DFT results

a 4-atom Mo cluster on bare hexagonal La2O3(0001), lowest heaped or upright form by r2SCAN+rVV10 -> shortest Mo-Mo internuclear distance in the cluster 2.27 Å, shortest bond length to surface O 2.07 Å, total Bader charge of the cluster 0.36 e, cluster net spin magnetic moment from Hirshfeld analysis 2.2 Bohr magnetons, binding energy of the cluster to the surface, relative to the free cluster in the same frozen geometry (positive if bound) 5.63 eV